Calculated properties

## Ca3SbCl3 (Pm-3m, #221)
MACE-MPA-0 (machine-learned potential) results
Poisson's ratio ν_H in the Hill approximation: 0.227
longitudinal wave velocity of the polycrystalline aggregate: 4.854 km s⁻¹
polycrystalline transverse sound velocity: 2.884 km s⁻¹
elastic Debye temperature θ_D: 303.0 K